[transition-state theory on r2SCAN+rVV10] clean ruthenium (0001) surface, reaction C5H14NSi* + H2O → SiMe3(NMe2) + OH* at a full inhibitor layer of (dimethylamino)trimethylsilane (bound by SiMe3(NMe2) → SiC5H14N* + ½ H2; 1.9 per nm²), 1.57 nm² supercell, gas pressure 10 Pa (remark: this method missed its lab check on layers' densities and losses; the loss may only thin the layer): log10 of the net turnover frequency in s⁻¹ at 150 °C, neglecting competing reactions = -2.7, log10 of the net turnover frequency in s⁻¹ at 250 °C, neglecting competing reactions = -1.8, log10 of the net turnover frequency in s⁻¹ at 350 °C, neglecting competing reactions = -1.2, log10 of the net turnover frequency in s⁻¹ at 450 °C, neglecting competing reactions = -0.7
[transition-state theory on optB88-vdW//r2SCAN+rVV10] amorphous Si₃N₄ surface with 4.3 NH₂ nm⁻² and 4.3 NH nm⁻², reaction [C2F3O2]* + Mo(CO)6 → [C2F3O2]Mo(CO)5* + CO at a full inhibitor layer of CF3COOH (bound by CF3COOH + NH2* → C2O2F3* + NH3; 3.4 per nm²), less one molecule per cell,, 1.16 nm² supercell, gas pressure 10 Pa (remark: not checked against measurements; its edge-sharing tetrahedra may be unusually reactive; one patch of a glass that a learned potential made; the slab has a lower form; with estimated vibrations): log10 of the net turnover frequency in s⁻¹ at 150 °C, neglecting competing reactions = -8.1, log10 of the net turnover frequency in s⁻¹ at 250 °C, neglecting competing reactions = -6.5, log10 of the net turnover frequency in s⁻¹ at 350 °C, neglecting competing reactions = -5.4
[transition-state theory on optB88-vdW//r2SCAN+rVV10] a-SiO₂ slab with 4.1 surface OH per nm², reaction O-[C3H9Si]* + AlCl3 → O-AlCl2* + [C3H9Si]Cl at a full inhibitor layer of (dimethylamino)trimethylsilane (bound by SiMe3(NMe2) + H* → SiC3H9* + C2H7N; 2.8 per nm²), 1.45 nm² supercell, gas pressure 10 Pa (remark: not checked against measurements; one patch of a glass that a learned potential made; the slab has a lower form; with estimated vibrations): log10 of the net turnover frequency in s⁻¹ at 150 °C, neglecting competing reactions = -4.0, log10 of the net turnover frequency in s⁻¹ at 250 °C, neglecting competing reactions = -3.4, log10 of the net turnover frequency in s⁻¹ at 350 °C, neglecting competing reactions = -2.9
[transition-state theory on r2SCAN+rVV10] bare Mo(110), reaction MoO2Cl2 → MoOCl2* + O* at a full inhibitor layer of methanethiol (bound by MeSH → CH3S* + ½ H2; 7.8 per nm²), 1.54 nm² cell, gas at 10 Pa (remark: not checked against measurements; from a constrained structure, not a true saddle; the adsorbed precursor is ionized, so this holds only at about one per cell; the product can fall back, so it assumes a further step that takes 1 s; the top may be a constrained point on the way into the layer; with estimated vibrations): log10 of the net turnover frequency in s⁻¹ at 250 °C, neglecting competing reactions = 2.7, log10 of the net turnover frequency in s⁻¹ at 400 °C, neglecting competing reactions = -0.2, log10 of the net turnover frequency in s⁻¹ at 550 °C, neglecting competing reactions = -2.7
[transition-state theory on rev-vdW-DF2//r2SCAN+rVV10] clean tungsten (110) surface, reaction MoCp2H2 → C10H11Mo* + H* (by C-H scission; MoCp2H2 = bis(cyclopentadienyl)dihydridomolybdenum) at a full inhibitor layer of acetic acid (bound by AcOH → C2H3O2* + ½ H2; 7.4 per nm²), less one molecule per cell,, 1.48 nm² supercell, gas pressure 10 Pa (remark: not checked against measurements; a higher saddle may lie on the way; a product has no bond to the surface, and might desorb; with estimated vibrations): log10 of the net turnover frequency in s⁻¹ at 150 °C, neglecting competing reactions = -36.4, log10 of the net turnover frequency in s⁻¹ at 250 °C, neglecting competing reactions = -29.6, log10 of the net turnover frequency in s⁻¹ at 350 °C, neglecting competing reactions = -25.0
[transition-state theory on optB88-vdW//r2SCAN+rVV10] TiN (100), bare, reaction [C4H9O3P]H* + MoCl5 → [C4H9O3P]MoCl4* + HCl at a full inhibitor layer of butylphosphonic acid (bound by BuPO3H2 → PC4H10O3* + ½ H2; 5.6 per nm²), less one molecule per cell,, 1.78 nm² supercell, gas pressure 10 Pa (remark: not checked against measurements; an unconfirmed saddle; each molecule is taken to wait as the bound ion; other bonds change too; the adsorbed precursor is ionized, so this holds only at about one per cell; the separated products may be too high; with estimated vibrations): log10 of the net turnover frequency in s⁻¹ at 250 °C, neglecting competing reactions = -0.7, log10 of the net turnover frequency in s⁻¹ at 400 °C, neglecting competing reactions = 0.0, log10 of the net turnover frequency in s⁻¹ at 550 °C, neglecting competing reactions = -0.4
[transition-state theory on r2SCAN+rVV10] amorphous Al2O3 with 7.2 OH per nm², reaction O-[C2H5]* + MoO2Cl2 → O-MoOCl2(O[C2H5])* at a full inhibitor layer of iodoethane (bound by EtI + H* → C2H5* + HI; 4.5 per nm²), less one molecule per cell,, 1.11 nm² cell, gas at 10 Pa (remark: not checked against measurements; one patch of a glass that a learned potential made; the slab has a lower form; with estimated vibrations): log10 of the net turnover frequency in s⁻¹ at 250 °C, neglecting competing reactions = -15.3, log10 of the net turnover frequency in s⁻¹ at 400 °C, neglecting competing reactions = -12.0, log10 of the net turnover frequency in s⁻¹ at 550 °C, neglecting competing reactions = -10.0
[transition-state theory on ωB97M-V//r2SCAN+rVV10] a-HfO₂ slab with 6.7 surface OH per nm², reaction C4H7O2* + H* → C3H8 + CO2* at a full inhibitor layer of butanoic acid (bound by nPrCOOH + OH* → C4H7O2* + H2O; 5.0 per nm²), cell footprint 1.19 nm² (remark: r2SCAN+rVV10 missed its lab check on layers' densities and losses; a product that is written as adsorbed lies loose; one patch of a glass that a learned potential made; other bonds change too; the loss may only thin the layer; with estimated vibrations): log10 of the net turnover frequency in s⁻¹ at 150 °C, neglecting competing reactions = -25.8, log10 of the net turnover frequency in s⁻¹ at 250 °C, neglecting competing reactions = -18.3, log10 of the net turnover frequency in s⁻¹ at 350 °C, neglecting competing reactions = -13.2, log10 of the net turnover frequency in s⁻¹ at 450 °C, neglecting competing reactions = -9.5
[transition-state theory on r2SCAN+rVV10] clean copper (111) surface, reaction HfCp(NMe2)3 → C11H22HfN3* + H* (by C-H scission; HfCp(NMe2)3 = (cyclopentadienyl)tris(dimethylamido)hafnium) at a full inhibitor layer of butylphosphonic acid (bound by BuPO3H2 → PC4H10O3* + ½ H2; 5.4 per nm²), 1.48 nm² supercell, gas pressure 10 Pa (remark: not checked against measurements; a surface atom is drawn up, over an unknown barrier; from a constrained structure, not a true saddle; the final products' energy is unknown; the inhibitors move aside, over an unknown barrier; with estimated vibrations): log10 of the net turnover frequency in s⁻¹ at 150 °C, neglecting competing reactions = -45.6, log10 of the net turnover frequency in s⁻¹ at 250 °C, neglecting competing reactions = -37.4, log10 of the net turnover frequency in s⁻¹ at 350 °C, neglecting competing reactions = -31.8
[transition-state theory on r2SCAN+rVV10] CoSi₂(111) (bare, Si-Co-Si termination), reaction H2 → H* + H*, 1.10 nm² supercell, gas pressure 10 Pa (remark: this method missed its lab check on barriers; assumes that the H is carried off): log10 of the net turnover frequency in s⁻¹ at 150 °C, neglecting competing reactions = 0.8, log10 of the net turnover frequency in s⁻¹ at 250 °C, neglecting competing reactions = 1.6, log10 of the net turnover frequency in s⁻¹ at 350 °C, neglecting competing reactions = 2.2, log10 of the net turnover frequency in s⁻¹ at 450 °C, neglecting competing reactions = 2.6